Within HSE, an O vacancy near the SiO<sub>2</sub>/strained-Si<sub>0.5</sub>Ge<sub>0.5</sub>(001) interface, strain set by Si (interface 2, depth 2.1 Å into a-SiO<sub>2</sub>, 2 silicon neighbors) (remark: one site in one model; one charge is only metastable; the defect moves or rebonds away from this site; this method missed its lab check) is found to have an ε(+2/+1) − E<sub>VBM</sub>, Si<sub>0.5</sub>Ge<sub>0.5</sub> of -0.70 eV, a CTL (+2/+1) depth below the Si<sub>0.5</sub>Ge<sub>0.5</sub> CBM of 1.44 eV, an E(+2/+1) − E<sub>V</sub>, with E<sub>V</sub> of amorphous SiO<sub>2</sub> of 3.85 eV, a CTL (+2/+1) depth below the a-SiO<sub>2</sub> CBM of 3.63 eV, an ε(+2/0) − E<sub>VBM</sub>, Si<sub>0.5</sub>Ge<sub>0.5</sub> of -1.14 eV and a CTL (+2/0) depth below the Si<sub>0.5</sub>Ge<sub>0.5</sub> CBM of 1.88 eV. Within HSE, V_Si near the fully strained Si<sub>0.5</sub>Ge<sub>0.5</sub>/Si(001) heterointerface (0.7 Å inside Si, measured from interface 1, 1 Ge + 3 Si bonded) (remark: one site in one model; the defect moves or rebonds away from this site; this method missed its lab check) is found to have an ε(-1/-2) − E<sub>VBM</sub>, Si<sub>0.5</sub>Ge<sub>0.5</sub> of 0.52 eV, a CTL (-1/-2) depth below the Si<sub>0.5</sub>Ge<sub>0.5</sub> CBM of 0.21 eV, an E(-1/-2) − E<sub>V</sub>, with E<sub>V</sub> of Si of 1.03 eV and a CTL (-1/-2) depth below the Si CBM of 0.09 eV.